Calculated properties

[r2SCAN+rVV10] CrNbO₇Y (space group R3m): D_calc = 3.62 g/cm3, decomposition energy (negative if stable) = 210 meV/atom, atomization energy per atom = 6.08 eV atom⁻¹
[r2SCAN meta-GGA] Fe3Co2Be (space group P4/mmm): magnetization M = 2.01 μB per atom
[r2SCAN+U] AsFe₆Li₁₀MnO₃₂P₇ (space group P1): bulk elastic modulus = 89 GPa
[r2SCAN meta-GGA] K24Al2Si2Sb6P6Te (space group P-3): magnetization M = 0.00 μB per atom
[r2SCAN+rVV10] Ag2BiGeO5 (space group P-1): maximum on-site magnetic moment = 0.44 μB, magnetization = 0.09 T
[r2SCAN meta-GGA] AlFe₄GeSi₄ (space group P4/mmm): mean atomic volume = 11.9 Å^3/atom
[r2SCAN meta-GGA] SrSn (space group Cmcm): magnetization M = 0.00 μB per atom
[r2SCAN+rVV10] S₅SiTi₂ (space group R3̄m): magnetization M = 0.00 μB per atom
[r2SCAN+rVV10] NiTeSe5 (space group P1): mean atomic volume = 24.5 Å^3/atom
[r2SCAN meta-GGA] CoIn₂ (space group Fddd) (remark: the magnetic order is undecided): maximum on-site magnetic moment = 1.52 μB, magnetization = 0.00 T, unsigned degree of spin polarisation at E_F = 0.00 %, energy by which FM order is favored over the best competing order = -9 meV per magnetic atom
[r2SCAN meta-GGA] GdSbO3 (space group P21/m): E_f = -2.52 eV atom⁻¹
[r2SCAN meta-GGA] cubic lead titanate (space group Pm3̄m): D_calc = 8.26 g/cm3, decomposition energy (negative if stable) = 30 meV/atom, atomization energy per atom = 5.72 eV atom⁻¹; vs measured: PbTiO3 (P4mm): density = 7.9 g/cm³ (single crystal)